Calculated properties

According to hybrid DFT (HSE06), Ru2MoW [I4/mmm] has a DOS near E_F (about ±0.2 eV) of 0.844 states/eV per atom and a mean Fermi velocity ⟨v_F⟩ of 6.540 10⁵ m/s.
According to PBEsol+SOC, Sc2MnAuC [P4/mmm] (at 4 GPa) (remark: not the ground state) has a DOS near E_F (about ±0.2 eV) of 0.714 states/eV per atom, a largest local spin magnetic moment μ_spin of 2.442 μ_B and a largest absolute orbital contribution to an atom's magnetic moment of 0.037 μ_B.
According to DFT (PBEsol), MoZr2HfN4 [Pmmm] has a DOS near E_F (about ±0.2 eV) of 0.382 states/eV per atom, a G_Hill of 115.2 GPa, a Young's modulus (Voigt–Reuss–Hill average) of 304.7 GPa, a polycrystalline Poisson's ratio ν (Hill average) of 0.323, a longitudinal wave velocity of the polycrystalline aggregate of 6.810 km/s and an aggregate shear-wave velocity V_S of 3.484 km/s.
At the DFT (LDA) level, CuPt3Y2 [R-3m] shows a DOS near E_F (about ±0.2 eV) of 0.510 states/eV per atom.
At the hybrid DFT (HSE06) level, FeCrW2 [Fm-3m] shows a DOS near E_F (about ±0.2 eV) of 0.386 states/eV per atom, a spin polarization around the Fermi energy of 10.58 %, a G_Hill of 115.8 GPa, a Young's modulus (Voigt–Reuss–Hill average) of 297.9 GPa, an elastic stiffness coefficient c11 of 361.3 GPa and an elastic stiffness coefficient c12 of 167.3 GPa.
At the r2SCAN+SOC level, TiZrSi [Fmmm] shows a DOS near E_F (about ±0.2 eV) of 0.585 states/eV per atom.
According to MS0, Pb2ZnCdAs4 [I-4] (at the lattice parameters of CdZnPb2Sb4) has a DOS near E_F (about ±0.2 eV) of 0.105 states/eV per atom.
At the DFT (PBEsol) level, TaHfN2 [P-3m1] shows a DOS near E_F (about ±0.2 eV) of 0.409 states/eV per atom, a mean Fermi velocity ⟨v_F⟩ of 4.893 10⁵ m/s, a G_Hill of 208.6 GPa, a Young's modulus (Voigt–Reuss–Hill average) of 509.7 GPa, an elastic stiffness coefficient c11 of 551.9 GPa and an elastic stiffness coefficient c12 of 152.7 GPa.
At the DFT (PBEsol) level, RhLa2 [R-3m] (remark: doubtful: it relaxed to a cell whose proportions differ from the given one's by over 8%) shows a DOS near E_F (about ±0.2 eV) of 1.024 states/eV per atom, a mean Fermi velocity ⟨v_F⟩ of 3.780 10⁵ m/s, a G_Hill of 13.02 GPa, a Young's modulus (Voigt–Reuss–Hill average) of 33.85 GPa, an elastic stiffness coefficient c11 of 64.11 GPa and an elastic stiffness coefficient c12 of 38.13 GPa.
According to DFT (r2SCAN), Nb2VB4 [Immm] has a DOS near E_F (about ±0.2 eV) of 0.355 states/eV per atom.
At the r2SCAN+D3(BJ) level, beta-titanium(III) bromide (at p = 3 GPa) (remark: doubtful: the k-mesh, or the interpolation on it, may be too coarse) shows a DOS near E_F (about ±0.2 eV) of 0.625 states/eV per atom, a spin polarization around the Fermi energy of 55.55 % and a largest local spin magnetic moment μ_spin of 0.141 μ_B.
According to hybrid DFT (HSE06), Ir3PtSi4 [P4/mmm] has a DOS near E_F (about ±0.2 eV) of 0.383 states/eV per atom.
At the hybrid DFT (HSE06) level, Cu2YBaGe2 [P-3m1] shows a DOS near E_F (about ±0.2 eV) of 0.369 states/eV per atom.
At the r2SCAN+SOC level, AgPt [P-3m1] shows a DOS near E_F (about ±0.2 eV) of 0.567 states/eV per atom and a mean Fermi velocity ⟨v_F⟩ of 5.779 10⁵ m/s.
At the SOGGA level, CuAgLi [Imm2] (at the lattice parameters of AuAgCu) shows a DOS near E_F (about ±0.2 eV) of 0.292 states/eV per atom.
According to r2SCAN+D3(BJ), Sn2Se3Te [P3m1] has a DOS near E_F (about ±0.2 eV) of 0.151 states/eV per atom.
At the DFT (PBEsol) level, Ti4Ta4CrMo [P-1] (-1.2% biaxial strain in the (001) plane) shows a DOS near E_F (about ±0.2 eV) of 1.262 states/eV per atom, a strain energy of 3.882 meV per atom and a mean in-plane stress σ_∥ (positive = tensile) of -3.167 GPa.
At the r2SCAN+SOC level, ZrScTe [P4/nmm] shows a DOS near E_F (about ±0.2 eV) of 0.617 states/eV per atom.
At the hybrid DFT (HSE06) level, InSc4GeC2 [P-6m2] shows a DOS near E_F (about ±0.2 eV) of 0.193 states/eV per atom.
At the PBEsol+SOC level, Fe2ErSi2 [I4/mmm] ((001) biaxial strain, ε = +2%) (remark: doubtful) shows a DOS near E_F (about ±0.2 eV) of 1.954 states/eV per atom.
At the HSE03 level, SnCuSr [P63/mmc] (at the lattice parameters of SrCuGe) shows a DOS near E_F (about ±0.2 eV) of 0.431 states/eV per atom.
According to HSE06+D3(BJ), PtZrVS6 [P3m1] has a DOS near E_F (about ±0.2 eV) of 0.046 states/eV per atom, a spin polarization around the Fermi energy of 45.55 %, an elastic stiffness coefficient c11 of 109.4 GPa, an elastic stiffness coefficient c12 of 97.19 GPa, an elastic stiffness coefficient c13 of 25.55 GPa and an elastic stiffness coefficient c33 of 50.09 GPa.
According to optPBE-vdW, TaRuN2 [Pmm2] has a DOS near E_F (about ±0.2 eV) of 0.379 states/eV per atom, a mean Fermi velocity ⟨v_F⟩ of 4.077 10⁵ m/s, a Drude plasma energy ħω_p averaged over directions of 4.141 eV and a directionally averaged resistivity–mean free path product of 13.81 10⁻¹⁶ Ω m².
According to DFT (LDA), Sc3BC3 [P4/mmm] has a DOS near E_F (about ±0.2 eV) of 0.309 states/eV per atom.